DFT results

Q: What does DFT (PBEsol) give for monoclinic Zr-Fe-Cu compound Zr$_3$FeCu (space group C2/m, monoclinic)?
A: The B$_0$ is 116 GPa.

Task: estimate the HSE06 hybrid DFT result for rhombohedral francium silver antimonide Fr$_3$Ag$_3$Sb$_2$ (space group R$\bar{3}$m, rhombohedral).
Answer: unit cell dimension a 6.900 Å, c 23.45 Å, crystal density 6.368 g/cc, average distance from each atom to its closest neighbor 3.221 Å and mean bond length at the Ag site for 2-fold coordination 2.711 Å

Task: estimate the r2SCAN meta-GGA result for a substitutional Si impurity at the As site (site 2 of 2) in monoclinic As$_2$Ba$_2$Ge (space group P2$_1$/c, monoclinic) (1 out of 16).
Answer: calculated widest DOS gap near the Fermi level E$_F$ 0.323 eV and calculated electronic gap between occupied and empty levels 0.085 eV

Q: What does HSE06 hybrid DFT give for tetragonal sodium palladium hydride Na$_2$PdH$_4$ (space group I4/mmm, tetragonal)?
A: The formation energy is -0.3 eV/atom.

Q: What does BEEF-vdW give for La substituting for Ca in Sr2Ca6Ir (space group Fm-3m) (1 in 24)?
A: The DOS within ~0.4 eV of E$_F$ is 0.944 states/eV per atom.

Task: estimate the r2SCAN meta-GGA result for a substitutional P impurity at the B site in tetragonal magnesium boron nitride (space group P4/mmm, tetragonal) (1 out of 8) (remark: doubtful).
Answer: total spin magnetic moment of the cell 2 μ_B

Q: What does DFT (PBEsol) give for a (010) film of Hf$_3$In$_2$PdPt$_2$Zn (thickness ≈ 13 Å, indexed as {10-10} in the underlying hexagonal cell, Cd substituted for the outermost In)?
A: The DOS within ~0.2 eV of E$_F$ is 0.752 states/eV per atom.

Task: estimate the LC-ωPBE result for trigonal zirconium titanium tin sulfide ZrTi$_2$SnS$_8$ (space group P3m1, trigonal).
Answer: calculated widest DOS gap near the Fermi level E$_F$ 5.540 eV and calculated electronic gap between occupied and empty levels 5.540 eV